{"formula": "Sr-Si co-doped wurtzite GaN with 25% Sr and 25% Si on the cation sites", "case": "0 GPa, Ga24Sr12Si12N48 quasirandom supercell, single configuration", "xc": "HSE06 on r2SCAN+rVV10 geometries", "remark": "this method missed its lab check", "theoretical bandgap (counting any defect levels) [eV]": 2.00}
{"formula": "Ru(0001) surface with a 1/4 ML p(2×2) oxygen adlayer in hcp hollow sites", "case": "intact adsorbed Hf(MeCp)2Me(OMe), adsorbed at an areal density of 0.57/nm²", "xc": "r2SCAN on r2SCAN+rVV10 geometries", "remark": "at best metastable, as a reacted form is lower", "work function after adsorption [eV]": 4.04}
{"formula": "SiH2F* → SiH2* + F* on the Ni/Si-terminated NiSi(010) surface (lattice parameters b < a < c)", "xc": "r2SCAN+rVV10//rev-vdW-DF2", "remark": "the same calculation in rev-vdW-DF2 missed its lab check; a bond is so stretched that an adsorbate may be little more than its pieces", "intrinsic activation energy of the surface step, from the adsorbed reactant [eV]": 0.35}
{"formula": "N2 molecule at an interstitial site in amorphous InGaZnO with an In:Ga:Zn ratio of 4:1:1", "case": "mean over sites next to voids", "xc": "r²SCAN", "remark": "a learned potential made the glass; not checked against measurements; a lower hop is often missed; one hop doesn't show how mobile it is", "lowest single-hop migration barrier of N2 in charge state 0 [eV]": 1.90}
{"formula": "CO-precovered Mo(321) (7.2 CO per nm²) with adsorbed MoF6", "case": "cell cross-section 1.11 nm^2", "xc": "RPBE//rev-vdW-DF2", "remark": "the same calculation in rev-vdW-DF2 missed its lab check on clean surfaces; the layer rearranges into a higher form than its reference, and a lower one may exist; an adsorbed state may be short-lived", "surface binding energy of the adsorbate, Eb (negative if bound) [eV]": -0.64}
{"formula": "Si2H6 adsorbed on Si-terminated IrSi(011) (axes b < a < c) precovered with 5.1 F per nm²", "case": "1.57 nm² cell", "xc": "optB88-vdW//rev-vdW-DF2", "remark": "the same calculation in rev-vdW-DF2 missed its lab check on clean surfaces; an adsorbed state may be short-lived; it may split as it lands", "surface binding energy of the adsorbate, Eb (negative if bound) [eV]": -0.87}
{"formula": "a free-standing (101) film of 4 cation layers cut from anatase (I41/amd) TiO2", "case": "2×1 cell, with 1 × (O replaced by 2 Cl) on each face per 39 Å² cell", "xc": "r2SCAN on r2SCAN+rVV10 geometries", "remark": "not checked against measurements", "γ_surf (mean of both faces, relative to the crystal and free HCl and H2O at 0 K) [J m-2]": 0.32, "ΔE_rxn per O exchanged for 2 Cl (clean-slab reference, HCl consumed, H2O formed, negative if favored) [eV]": -0.839, "absolute electrostatic potential energy difference between the vacuum regions on either side of the slab [eV]": 0.00}
{"formula": "Si(100)-(2×1), with one H on each dimer atom", "case": "reaction Si-H* + VOCl3 → Si-VOCl2* + HCl (ligand exchange on a hydrogen-ended surface), 1.18 nm² cell", "xc": "transition-state theory on HSE06-D3(BJ)//r2SCAN+rVV10 with a ωB97M-V cluster correction", "remark": "not checked against measurements", "log10 of the reaction rate per free site in s⁻¹ from the gas at 1 Torr and 100 °C": -11.3, "log10 of the reaction rate per free site in s⁻¹ from the gas at 1 Torr and 200 °C": -8.6, "log10 of the reaction rate per free site in s⁻¹ from the gas at 1 Torr and 300 °C": -6.8, "log10 of the reaction rate per free site in s⁻¹ from the gas at 1 Torr and 400 °C": -5.5, "log₁₀ of the first-order rate constant for reaction from the adsorbed state, in s⁻¹, at 100 °C": -5.7, "log₁₀ of the first-order rate constant for reaction from the adsorbed state, in s⁻¹, at 200 °C": -1.8}
{"formula": "SiH3(NiPr2) adsorbed at the hydroxylated (111) facet of bixbyite-structured In2O3 bearing 3.4 bridging OH groups per nm²", "case": "coverage 0.56 per nm², reacted: split into SiH2 (on O) and C6H15N (unbound), 1 Si-H and 1 Si-N bonds opened and 1 N-H bond formed", "xc": "r2SCAN+rVV10", "remark": "not checked against measurements; electrons probably enter the slab's conduction band, so it's sensitive to the cell and method; other products may be lower", "adsorption energy with surface reaction, referenced to the gas-phase molecule (exothermic negative) [eV]": -2.01}
{"formula": "amorphous Ga-Zn oxide (Ga:Zn = 1:2)", "case": "Ga atom (bonded to 4 O at 1.82 to 1.89 Å) (the lower in coupling of 2 such), defect-free, quenched sample 7", "xc": "HSE06 on r2SCAN geometries", "remark": "such values missed their lab check; a learned potential made the glass", "⁷¹Ga quadrupole coupling C_Q (eQV_zz/h) [MHz]": 14.5}
{"formula": "first intermediate in silicon nitride etching by aqueous HF, modeled as Si-N cleavage in the Si(NH2)2(OH)-NHSiH3 cluster", "case": "1 further explicit water, etchant at 1 mol/L, associative path; at this point: adduct", "xc": "B3LYP-D4/C-PCM", "Si–N_LG distance (LG: leaving group) [angstrom]": 1.735, "Si-F bond length (entering group) [angstrom]": 1.721, "angle between the newly formed bond and the leaving-group bond [°]": 91}
{"formula": "monoclinic hafnium(IV) oxide", "case": "(C_O–Sc_Hf) defect complex, charge +1, spin 1, on the O site with 3 Hf at a mean 2.08 Å, about C1 symmetry, nucleus: O with 1 C at 1.32 Å, 1 Sc at 2.19 Å and 2 Hf at 2.32 to 2.76 Å, 1.32 Å from the atom with the most spin", "xc": "DD-PBE0 on HSE06 geometries", "remark": "the ground state is unsure", "isotropic hyperfine interaction with the oxygen-17 nucleus [MHz]": -13.1, "uniaxial hyperfine constant b of the oxygen-17 nucleus (A∥ = a + 2b) [MHz]": 11.3, "CQ(¹⁷O) [MHz]": -6.17, "net unpaired spin inside the atomic Voronoi polyhedron [electrons]": 0.269}
{"formula": "cubic gold dialuminide", "sg": "No. 225", "case": "tantalum diffusing by the vacancy mechanism, substituting for Al, as a complex with a vacant Al site", "xc": "r²SCAN", "remark": "this method missed its lab check", "activation energy of diffusion at a fixed vacancy concentration [eV]": 1.26}
{"formula": "near-interface O dangling bond bonded to two Hf for a-HfO2 on 1L-MoS2", "case": "z = 1.2 Å into amorphous HfO2, with z = 0 at interface 2", "xc": "HISS", "remark": "one site in one model; a metastable level in HSE06; the same calculation in HSE06 missed its lab check", "(0/-1) charge transition level above the VBM of monolayer MoS2 [eV]": 0.28}
{"formula": "reaction Cu(dmap)* → Cu* + dmap* on Al/Cu-terminated η2-CuAl(001) (axes b < c < a)", "case": "dmap: 1-dimethylamino-2-propoxide", "xc": "harmonic transition-state theory on r2SCAN+rVV10//rev-vdW-DF2", "remark": "the same calculation in rev-vdW-DF2 missed its lab check on barriers; the surface itself rearranges; DFT didn't follow the whole path", "200 °C forward rate constant, log10(k/s⁻¹)": 4.3, "300 °C forward rate constant, log10(k/s⁻¹)": 5.8, "400 °C forward rate constant, log10(k/s⁻¹)": 6.8, "lg(k_rev/s⁻¹) at 300 °C, site-normalised, unit coverages": 9.0}
{"formula": "amorphous mixed oxide of indium, gallium and zinc in the atomic proportions 1:1:4", "case": "O atom (bonded to 2 In and 2 Zn; 3.41 Å from the defect) (the higher in coupling of 2 such) at an O vacancy (charge +2; the missing O was bonded to 1 In, 1 Ga and 2 Zn; nearest metals Zn at 2.6 Å, In at 2.6 Å, Ga at 2.7 Å, Zn at 2.8 Å and Ga at 3.2 Å)", "xc": "LAK on r2SCAN geometries", "remark": "such values missed their lab check; a learned potential made the glass", "¹⁷O C_Q [MHz]": 3.16}